3C-silicon carbide (F$\bar{4}$3m, #216), (V$_{Si}$ + N$_{C}$) complex, in its lowest form at each charge | HSE06 (remark: the spin is unsure; not checked against measurements) | transition level above valence band (+1/0) 0.10 eV | pressure coefficient of the transition level's height above the valence band (+1/0) 1 meV/GPa | pressure coefficient of the transition level's depth below the conduction band (+1/0) -3 meV/GPa